Calculations on a Si dangling bond (backed by three Si, a centre of the Pb family) near the interface of Si₂N₂O layer on Si(001) (0.8 Å into the Si from interface 1, total charge +1, reaction: Si-H → bare Si + H in a nearby bond) with r²SCAN + harmonic transition-state theory (remark: one path at one site in one model; only H's modes are counted; no tunnelling; the same calculation in HSE06 missed its lab check) yield a kinetic isotope effect on the reverse rate, hydrogen over deuterium (at 125 °C) of 1.7 and a kinetic isotope effect on the reverse rate, hydrogen over deuterium (at 400 °C) of 1.5. Calculations on an unsaturated Si bond (backing atoms Ge, Ge, O) in the vicinity of the boundary between HfO₂/SiO₂ and Si₀.₇₅Ge₀.₂₅(001) constrained to the Si in-plane lattice parameter (0.4 Å into the Si0.75Ge0.25 from interface 4, the lower (001) face of Si0.75Ge0.25 against SiO2, total charge +1, reaction: Si-H → bare Si + H in a nearby bond) with r²SCAN + harmonic transition-state theory (remark: one path at one site in one model; the bonds that change differ from those named; only H's modes are counted; no tunnelling; the same calculation in HSE06 missed its lab check) yield a kinetic isotope effect on the reverse rate, hydrogen over deuterium (at 125 °C) of 2.1 and a kinetic isotope effect on the reverse rate, hydrogen over deuterium (at 400 °C) of 1.7. With r²SCAN + harmonic transition-state theory, we obtain for an As dangling-bond defect (two Ga back bonds) in the near-interface region of the Al₂O₃/GaAs(001) stack with As-terminated GaAs (0.7 Å into the GaAs from interface 1, the upper As-terminated (001) face of GaAs against Al2O3, total charge +1, reaction: As-H + H in a bond of the channel → bare As + H2) (remark: one path at one site in one model; the bonds that change differ from those named; an end point may not be fully relaxed; a higher saddle may be missing; more than one step, with one saddle converged; only H's modes are counted, with one too many at the saddle; no tunnelling; not checked against measurements) a kinetic isotope effect on the reverse rate, hydrogen over deuterium (at 125 °C) of 1.5 and a kinetic isotope effect on the reverse rate, hydrogen over deuterium (at 400 °C) of 1.4. With r²SCAN + harmonic transition-state theory, we obtain for an O vacancy near the interface of amorphous Al2O3 on amorphous In3GaZn2O8 (1.4 Å into the amorphous Al2O3 from interface 2, total charge +2, reaction: H in the O vacancy + H on a nearby anion → the vacancy + H2) (remark: one path at one site in one model; the products have a lower arrangement; only H's modes are counted, with one too many at the saddle; no tunnelling; not checked against measurements) a kinetic isotope effect on the reverse rate, hydrogen over deuterium (at 125 °C) of 1.0 and a kinetic isotope effect on the reverse rate, hydrogen over deuterium (at 400 °C) of 1.1. With r²SCAN + harmonic transition-state theory, we obtain for a Si dangling bond (backed by two Si and one Ge, a centre of the Pb family) near the interface of SiO2 on Si0.75Ge0.25(001) strained to Si (0.9 Å into the Si0.75Ge0.25 from interface 1, total charge +1, reaction: Si-H → bare Si + H in a nearby bond) (remark: one path at one site in one model; more than one step, with one saddle converged; the products have a lower arrangement; only H's modes are counted; no tunnelling; the same calculation in HSE06 missed its lab check) a kinetic isotope effect on the reverse rate, hydrogen over deuterium (at 125 °C) of 2.0 and a kinetic isotope effect on the reverse rate, hydrogen over deuterium (at 400 °C) of 1.7. Calculations on an Ga3≡As• dangling bond near the HfO₂/GaAs(110) interface (1.3 Å into the GaAs from interface 1, the upper (110) face of GaAs against HfO2, total charge 0, reaction: As• + H2 → As-H + H) with r²SCAN + harmonic transition-state theory (remark: one path at one site in one model; the released atom ends up bonded, not free; an end point may not be fully relaxed; only H's modes are counted; no tunnelling; not checked against measurements) yield a kinetic isotope effect on the reverse rate, hydrogen over deuterium (at 125 °C) of 1.5 and a kinetic isotope effect on the reverse rate, hydrogen over deuterium (at 400 °C) of 1.4. Calculations on an N dangling bond (backed by three Ga) near the interface of Si₃N₄ on the polar faces of GaN (0.9 Å into the GaN from interface 2, the N face, (000-1), of GaN against Si3N4, total charge 0, reaction: N• + H2 → N-H + H) with r²SCAN + harmonic transition-state theory (remark: one path at one site in one model; the released atom ends up bonded, not free; only H's modes are counted; no tunnelling; not checked against measurements) yield a kinetic isotope effect on the reverse rate, hydrogen over deuterium (at 125 °C) of 2.8 and a kinetic isotope effect on the reverse rate, hydrogen over deuterium (at 400 °C) of 1.8. Calculations on near-interface oxygen vacancy in a-HfO₂/a-In₃GaZn₂O₈ (0.0 Å into the amorphous HfO2 from interface 2, total charge 0, reaction: the O vacancy + H2 → 2 H on its cations) with r²SCAN + harmonic transition-state theory (remark: one path at one site in one model; may include a change elsewhere in the stack; an end point may not be fully relaxed; only H's modes are counted; no tunnelling; not checked against measurements) yield a kinetic isotope effect on the reverse rate, hydrogen over deuterium (at 125 °C) of 1.8 and a kinetic isotope effect on the reverse rate, hydrogen over deuterium (at 400 °C) of 1.6. With r²SCAN + harmonic transition-state theory, we obtain for near-interface oxygen vacancy in a-HfO₂/a-InGa₃Zn₂O₈ (6.3 Å into the amorphous InGa3Zn2O8 from interface 1, total charge +1, reaction: H in the O vacancy → the vacancy + H on a nearby anion) (remark: one path at one site in one model; the products have a lower arrangement; only H's modes are counted; no tunnelling; not checked against measurements) a kinetic isotope effect on the reverse rate, hydrogen over deuterium (at 125 °C) of 5.2 and a kinetic isotope effect on the reverse rate, hydrogen over deuterium (at 400 °C) of 2.8. With r²SCAN + harmonic transition-state theory, we obtain for normal O site near the interface of an amorphous HfO₂ film on amorphous InGaZn₄O₇ (5.4 Å into the amorphous HfO2 from interface 1, total charge +1, reaction: O-H → H on another O, sought towards the channel's middle) (remark: one path at one site in one model; only H's modes are counted, with one too many at the saddle; no tunnelling; not checked against measurements) a kinetic isotope effect on the reverse rate, hydrogen over deuterium (at 125 °C) of 2.5 and a kinetic isotope effect on the reverse rate, hydrogen over deuterium (at 400 °C) of 1.7. With r²SCAN + harmonic transition-state theory, we obtain for a Si dangling bond (backed by two Si and one O) near the interface of HfO2/SiO2 on Si(001) (0.6 Å into the Si from interface 1, the upper (001) face of Si against SiO2, total charge 0, reaction: Si-H + HCl → Si-Cl + H2) (remark: one path at one site in one model; the products have a lower arrangement; only H's modes are counted, with one too many at the saddle; no tunnelling; not checked against measurements) a kinetic isotope effect on the reverse rate, hydrogen over deuterium (at 125 °C) of 0.9 and a kinetic isotope effect on the reverse rate, hydrogen over deuterium (at 400 °C) of 1.1. With r²SCAN + harmonic transition-state theory, we obtain for near-interface oxygen vacancy in a-SiO₂/a-InGaZnO₄, structural model 2 (1.2 Å into the amorphous InGaZnO4 from interface 1, total charge +1, reaction: H in the O vacancy → the vacancy + H on a nearby anion) (remark: one path at one site in one model; the products have a lower arrangement; only H's modes are counted; no tunnelling; not checked against measurements) a kinetic isotope effect on the reverse rate, hydrogen over deuterium (at 125 °C) of 5.1 and a kinetic isotope effect on the reverse rate, hydrogen over deuterium (at 400 °C) of 2.7. Calculations on a Si dangling bond (backed by three N) near the interface of SiO2 on Si3N4 (2.0 Å into the amorphous Si3N4 from interface 1, total charge 0, reaction: Si-H → bare Si + H on a nearby anion) with r²SCAN + harmonic transition-state theory (remark: one path at one site in one model; the products have a lower arrangement; only H's modes are counted; no tunnelling; not checked against measurements) yield a kinetic isotope effect on the reverse rate, hydrogen over deuterium (at 125 °C) of 3.8 and a kinetic isotope effect on the reverse rate, hydrogen over deuterium (at 400 °C) of 2.4. With r²SCAN + harmonic transition-state theory, we obtain for an unsaturated bond on a Ga atom bonded to three N atoms, close to the interface of Al₂O₃ on Al₀.₂₅Ga₀.₇₅N(0001) (0.9 Å into the Al0.25Ga0.75N from interface 1, the Ga face, (0001), of Al0.25Ga0.75N against Al2O3, total charge 0, reaction: Ga• + NH3 → Ga-NH2 + H) (remark: one path at one site in one model; the released atom ends up bonded, not free; only H's modes are counted, with one too many at the saddle; no tunnelling; not checked against measurements) a kinetic isotope effect on the reverse rate, hydrogen over deuterium (at 125 °C) of 1.0 and a kinetic isotope effect on the reverse rate, hydrogen over deuterium (at 400 °C) of 1.0. Calculations on a •Si≡C_3 centre near the polar-face 4H-SiC/SiO₂ interface (0.8 Å into the 4H-SiC from interface 1, the Si face, (0001), of 4H-SiC against SiO2, total charge 0, reaction: Si• + NH3 → Si-NH2 + H) with r²SCAN + harmonic transition-state theory (remark: one path at one site in one model; an end point may not be fully relaxed; more than one step, with one saddle converged; only H's modes are counted; no tunnelling; not checked against measurements) yield a kinetic isotope effect on the reverse rate, hydrogen over deuterium (at 125 °C) of 1.1 and a kinetic isotope effect on the reverse rate, hydrogen over deuterium (at 400 °C) of 1.3. With r²SCAN + harmonic transition-state theory, we obtain for Si_2O≡Si dangling bond near the Si(001)/SiO₂ interface (1.2 Å into the Si from interface 1, total charge 0, reaction: Si• + H2S → Si-SH + H) (remark: one path at one site in one model; the bonds that change differ from those named; the released atom ends up bonded, not free; only H's modes are counted; no tunnelling; not checked against measurements) a kinetic isotope effect on the reverse rate, hydrogen over deuterium (at 125 °C) of 2.7 and a kinetic isotope effect on the reverse rate, hydrogen over deuterium (at 400 °C) of 1.9. With r²SCAN + harmonic transition-state theory, we obtain for an O vacancy near the interface of Hf₀.₅Zr₀.₅O₂/SiO₂ on the (001) surface of Si (0.1 Å into the amorphous Hf0.5Zr0.5O2 from interface 2, the first interface of SiO2 with Hf0.5Zr0.5O2, total charge +1, reaction: H in the O vacancy → the vacancy + H on a nearby anion) (remark: one path at one site in one model; the products have a lower arrangement; only H's modes are counted, with one too many at the saddle; no tunnelling; not checked against measurements) a kinetic isotope effect on the reverse rate, hydrogen over deuterium (at 125 °C) of 2.3 and a kinetic isotope effect on the reverse rate, hydrogen over deuterium (at 400 °C) of 1.6. With r²SCAN + harmonic transition-state theory, we obtain for a Ga dangling bond with two As and one O back-bond near the Al₂O₃/cation-terminated In₀.₅Ga₀.₅As(001) interface (0.5 Å into the In0.5Ga0.5As from interface 2, the lower cation-terminated (001) face of In0.5Ga0.5As against Al2O3, total charge 0, reaction: Ga-H + H′2 → Ga-H′ + HH′) (remark: one path at one site in one model; only H's modes are counted; no tunnelling; not checked against measurements) a kinetic isotope effect on the reverse rate, hydrogen over deuterium (at 125 °C) of 2.3 and a kinetic isotope effect on the reverse rate, hydrogen over deuterium (at 400 °C) of 2.0. Calculations on a regular O atom near the interface of amorphous Al₂O₃ on bixbyite In₂O₃(001) (0.0 Å into the amorphous Al2O3 from interface 2, total charge +1, reaction: O-H → H on another O, sought towards the channel's middle) with r²SCAN + harmonic transition-state theory (remark: one path at one site in one model; the products have a lower arrangement; only H's modes are counted; no tunnelling; not checked against measurements) yield a kinetic isotope effect on the reverse rate, hydrogen over deuterium (at 125 °C) of 3.4 and a kinetic isotope effect on the reverse rate, hydrogen over deuterium (at 400 °C) of 2.2. With r²SCAN + harmonic transition-state theory, we obtain for near-interface oxygen vacancy in a-Al₂O₃/a-InGaZnO₄ (2.4 Å into the amorphous InGaZnO4 from interface 1, total charge +2, reaction: H in the O vacancy + H on a nearby anion → the vacancy + H2) (remark: one path at one site in one model; only H's modes are counted, with one too many at the saddle; no tunnelling; not checked against measurements) a kinetic isotope effect on the reverse rate, hydrogen over deuterium (at 125 °C) of 1.3 and a kinetic isotope effect on the reverse rate, hydrogen over deuterium (at 400 °C) of 1.2. Calculations on a Si dangling bond (backed by two Si and one Ge, a model of the Pb1 centre) near the interface of SiO₂ on Si₀.₅Ge₀.₅(001) coherently strained to Si (1.0 Å into the Si0.5Ge0.5 from interface 1, total charge +1, reaction: Si-H + H on an anion → bare Si + H2) with r²SCAN + harmonic transition-state theory (remark: one path at one site in one model; the products have a lower arrangement; a lower spin state wasn't relaxed; only H's modes are counted; no tunnelling; the same calculation in HSE06 missed its lab check) yield a kinetic isotope effect on the reverse rate, hydrogen over deuterium (at 125 °C) of 1.9 and a kinetic isotope effect on the reverse rate, hydrogen over deuterium (at 400 °C) of 1.9. With r²SCAN + harmonic transition-state theory, we obtain for an O vacancy near the SiO₂/Al₀.₂₅Ga₀.₇₅N interface, polar faces of Al₀.₂₅Ga₀.₇₅N (1.0 Å into the amorphous SiO2 from interface 1, the metal face, (0001), of Al0.25Ga0.75N against SiO2, total charge 0, reaction: the O vacancy + H2 → 2 H on its cations) (remark: one path at one site in one model; only H's modes are counted; no tunnelling; not checked against measurements) a kinetic isotope effect on the reverse rate, hydrogen over deuterium (at 125 °C) of 2.1 and a kinetic isotope effect on the reverse rate, hydrogen over deuterium (at 400 °C) of 1.7. With r²SCAN + harmonic transition-state theory, we obtain for an O vacancy near the interface of amorphous Al2O3 on amorphous InGaZn4O7 (2.6 Å into the amorphous InGaZn4O7 from interface 2, total charge +1, reaction: H in the O vacancy → the vacancy + H on a nearby anion) (remark: one path at one site in one model; the products have a lower arrangement; only H's modes are counted; no tunnelling; not checked against measurements) a kinetic isotope effect on the reverse rate, hydrogen over deuterium (at 125 °C) of 5.6 and a kinetic isotope effect on the reverse rate, hydrogen over deuterium (at 400 °C) of 2.8. Calculations on a near-interface N dangling bond back-bonded to two Si for Si₃N₄ on polar Al₀.₂₅Ga₀.₇₅N faces (3.3 Å into the amorphous Si3N4 from interface 2, the N face, (000-1), of Al0.25Ga0.75N against Si3N4, total charge 0, reaction: N• + H2 → N-H + H) with r²SCAN + harmonic transition-state theory (remark: one path at one site in one model; the released atom ends up bonded, not free; more than one step, with one saddle converged; only H's modes are counted; no tunnelling; not checked against measurements) yield a kinetic isotope effect on the reverse rate, hydrogen over deuterium (at 125 °C) of 6.6 and a kinetic isotope effect on the reverse rate, hydrogen over deuterium (at 400 °C) of 3.0.